First-principles data

transition-state theory on optB88-vdW//r²SCAN+rVV10 gives the reaction RuCpEt(CO)2 → C9H9O2Ru* + H* (by C-H scission; RuCpEt(CO)2 = dicarbonyl(cyclopentadienyl)(ethyl)ruthenium) at a full inhibitor layer of acetic acid (bound by AcOH → C2H3O2* + ½ H2; 7.6 per nm²), less one molecule per cell, on bare ruthenium(0001) (supercell area 1.57 nm², p_gas = 10 Pa) (remark: not checked against measurements; a by-product's leaving isn't counted; a product has no bond to the surface, and might desorb; assumes that the H is carried off; other bonds change too; with estimated vibrations) a log10(net TOF / s⁻¹) at 150 °C, without competing reactions of -9.6, a log10(net TOF / s⁻¹) at 250 °C, without competing reactions of -8.4 and a log10(net TOF / s⁻¹) at 350 °C, without competing reactions of -7.5.